{"formula": "CH4N2Se", "sg": "P21212", "case": "at 3 GPa", "xc": "rVV10", "orientationally averaged effective hole mass (harmonic average) [mₑ]": 0.880}
{"formula": "BeHgGeSe4", "sg": "I-4", "xc": "PBEsol", "orientationally averaged effective hole mass (harmonic average) [mₑ]": 0.202, "G_H [GPa]": 22.77, "modulus of elasticity (Hill average) [GPa]": 58.08, "C11 [GPa]": 61.72, "C12 [GPa]": 28.56}
{"formula": "CB₄Cl₆O", "sg": "R3m", "case": "at a pressure of 1 GPa", "xc": "HSE06+D3", "remark": "doubtful", "orientationally averaged effective hole mass (harmonic average) [mₑ]": 3.988}
{"formula": "C₆H₆In₂F₂O₄", "sg": "P1̄", "xc": "HSE06+D3", "remark": "doubtful", "orientationally averaged effective hole mass (harmonic average) [mₑ]": 4.223}
{"formula": "anti-Ruddlesden–Popper Ca₄Bi₂O", "case": "ε_[100] = +1%, uniaxial", "xc": "WC", "orientationally averaged effective hole mass (harmonic average) [mₑ]": 0.171, "total energy per atom referenced to zero strain [meV per atom]": 0.733, "applied uniaxial stress (σ > 0 for tension) [GPa]": 0.894}
{"formula": "C6F6", "sg": "P21/c", "xc": "rev-vdW-DF2", "remark": "doubtful", "orientationally averaged effective hole mass (harmonic average) [mₑ]": 3.969}
{"formula": "β-TeO2", "sg": "Pbca", "case": "-4.5% biaxial strain in the (001) plane, other dimensions held", "xc": "rev-vdW-DF2", "orientationally averaged effective hole mass (harmonic average) [mₑ]": 0.812, "total energy per atom referenced to zero strain [meV per atom]": 27.05, "direction-averaged in-plane stress σ_ip (positive for tension) [GPa]": -6.752}
{"formula": "MgSn₃O₄", "sg": "I4mm", "xc": "LDA", "orientationally averaged effective hole mass (harmonic average) [mₑ]": 0.923}